{"formula": "Th2Al", "sg": "I4/mcm", "xc": "PET-MAD-S 1.6 (machine-learned potential)", "average volume per atom [Å³/atom]": 28.3}
{"formula": "La3Ag2Au2Sn4", "sg": "Imm2", "xc": "GGA-PBEsol", "average volume per atom [Å³/atom]": 24.3}
{"formula": "SnSiO₄", "sg": "P4̄2₁m", "xc": "DFT-LDA", "average volume per atom [Å³/atom]": 9.6}
{"formula": "BiSbTe₃", "sg": "R3m", "xc": "DFT-LDA", "average volume per atom [Å³/atom]": 32.2}